Simulation summary

copper (Fm-3m, No. 225), interstitial B paired with Ti substituting for Cu, 108-site cell, d_pair = 2.59 Å, 3 host neighbors in common, CN(B–Cu) = 6 / r²SCAN / shortest B-Cu distance: 1.93 Å